Simulation summary

LiMgPt (space group P-6m2); r²SCAN; magnetic moment per atom: 0.00 μ_B/atom
KAs2F7 (space group Fmm2); r²SCAN+rVV10; volume per atom: 15.8 A^3/atom
CaAl2Sb2O7 (space group R32); r²SCAN; αV KT (r2SCAN, 300 K): 1.23 MPa/K
LiAlF4 (space group P21/c); r²SCAN+rVV10; lowest optical phonon frequency: 88 1/cm; maximum zone-center phonon frequency with LO-TO splitting: 824 1/cm; total bandwidth of hyperbolic dispersion: 461 1/cm
Zr2BTe (space group P63/mmc); r²SCAN+rVV10; calculated Eg: 0.00 eV
Sc2CCl (space group P63/mmc); phonons alone in PBEsol, at 300 K; electron λ_mfp(300 K): 6.1 nm
NbHS2 (space group P63/mmc); rev-vdW-DF2; exfoliation energy: 21.7 meV/Å²
elpasolite K2LiScF6, temperature: 300; Boltzmann equation in PET-MAD (on a structure that the potential relaxed and DFT didn't); mean lattice thermal conductivity κL at room temperature (BTE, machine learning potential): 1.80 W/mK; lattice thermal conductivity along the most conductive direction at room temperature from the Boltzmann transport equation with a machine-learned potential: 1.80 W/mK; lattice thermal conductivity along the least conductive direction at room temperature (BTE, machine-learned potential): 1.80 W/mK; κph anisotropy ratio (max/min, 300 K, MLFF + BTE): 1.00; mean phonon thermal conductivity κph at room temperature for isotopically pure material (Boltzmann transport, machine-learned force field): 1.80 W/mK; average phonon linewidth-to-frequency ratio at room temperature from the Boltzmann transport equation with a machine-learned interatomic potential: 7.9 %
LaMgSiB3 (space group P4/mmm); r²SCAN; density ρ: 4.19 g cm⁻³; energy relative to competing phases: 31 meV per atom; cohesive energy per atom: 5.37 eV/atom; total DOS at the Fermi energy: 0.14 per eV per atom
double perovskite Sr2AlSbO6; HSE; calculated Eg: 4.25 eV
CsBa2Br4Cl (space group I4/mcm); r²SCAN+rVV10; formation energy: -2.49 eV/atom
Au2Sb4Te3 (space group P-3m1); r²SCAN, from the optical spectrum; plasma frequency of the conduction electrons: 5.30 eV
SrMgSn2O6 (space group R3); HSE; calculated minimum vertical gap between the valence and conduction bands: 4.97 eV; density ρ: 5.00 g cm⁻³
YZn12 (space group I4/mmm); GGA-PBE; lowest plasma frequency ωp along any direction: 4.98 eV; maximum plasma frequency over all directions: 6.72 eV; rms group velocity of electrons at the Fermi energy: 10.01 10⁵ m/s; bulk resistivity times mean free path, ρ0λ: 16.3 10⁻¹⁶ Ω m²; minimum ρλ over the transport axes: 11.7 10⁻¹⁶ Ω m²; resistivity × electron MFP, worst axis: 20.2 10⁻¹⁶ Ω m²
double perovskite Rb2AgSbCl6; r²SCAN+rVV10; electron DOS mass: 0.93 m_e; m*e along the lightest axis: 0.37 m_e; electron effective mass in the heaviest direction: 0.37 m_e; CB to CB+1 separation ΔE at the CBM k-point: 2.14 eV; hole density-of-states effective mass: 1.07 m_e; effective hole mass mh* along the direction of smallest mass: 0.40 m_e
Ac2Hg2InGa5 (space group P-4m2); GGA-PBEsol; volume per atom: 22.8 A^3/atom
Ti3H5Se8 (space group P-1); r²SCAN+D4; formation energy: -0.68 eV/atom
AgVF6 (space group R-3); r²SCAN+rVV10; density ρ: 4.79 g cm⁻³; energy relative to competing phases: 9 meV per atom; cohesive energy per atom: 4.24 eV/atom
LiBeP (space group P4/nmm), temperature: 600, doping: 20; a constant relaxation time in r²SCAN with spin-orbit coupling; Seebeck coefficient at 600 K and an electron concentration of 10²⁰ cm⁻³ in the constant relaxation time approximation: -161 μV/K; thermopower at 600 K for hole doping of 10²⁰ cm⁻³ within the constant scattering time approximation: 190 μV/K
RbNbBrCl5 (space group P1); HSE; calculated Eg: 2.84 eV
KHg2ScTe4 (space group C2/m); r²SCAN; calculated minimum vertical gap between the valence and conduction bands: 1.08 eV
Sr2Be2AsP3 (space group Imm2), temperature: 300; Boltzmann equation in PET-OMAD (on a structure that the potential relaxed and DFT didn't); mean lattice thermal conductivity κL at room temperature (BTE, machine learning potential): 5.80 W/mK; lattice thermal conductivity along the most conductive direction at room temperature from the Boltzmann transport equation with a machine-learned potential: 8.30 W/mK; lattice thermal conductivity along the least conductive direction at room temperature (BTE, machine-learned potential): 2.60 W/mK; κph anisotropy ratio (max/min, 300 K, MLFF + BTE): 3.17; mean phonon thermal conductivity κph at room temperature for isotopically pure material (Boltzmann transport, machine-learned force field): 5.80 W/mK; average phonon linewidth-to-frequency ratio at room temperature from the Boltzmann transport equation with a machine-learned interatomic potential: 1.5 %
HgTaF6 (space group C2/m); HSE (remark: without LO-TO splitting); highest-frequency Γ mode without LO–TO splitting: 711 1/cm
NaSc4Se5 (space group R3m), wavelength: 633, thickness: 200; GGA-PBEsol; smallest principal plasma frequency ħω_p: 1.16 eV; ratio of the second-largest to the largest principal plasma energy: 1; reflectance (633 nm): 13 %; LSPR quality factor −ε′/ε″ (λ = 633 nm): 0.00; lightness L*: 51; redness (a*): -6
GeSiAs2O7 (space group P1); r²SCAN+rVV10; formation energy: -1.87 eV/atom
Mg2ZnP2 (space group P2/m); r²SCAN; density ρ: 3.19 g cm⁻³; cohesive energy per atom: 2.97 eV/atom
PrPtSb (space group F-43m); r²SCAN (remark: 4f levels left out); calculated minimum vertical gap between the valence and conduction bands: 0.47 eV
KCN (space group R3m); HSE; formation energy: -0.23 eV/atom; vs measured: KCN (Fm-3m): formation enthalpy = -0.3904 eV/atom (298 K)
Zn2AlSbSe2 (space group P3m1); r²SCAN+rVV10; volume per atom: 24.8 A^3/atom
KInCl4 (space group Pnna); r²SCAN; volume per atom: 31.1 A^3/atom
ZrGa2 (space group Imma); r²SCAN; formation energy: -0.64 eV/atom
Rb3LuF6 (space group P21/c); r²SCAN; volume per atom: 20.4 A^3/atom